Cs2HI (P4/mbm), +1% biaxial strain in the (001) plane, other dimensions held
functional: PBEsol
conduction-band effective mass: 0.60 mₑ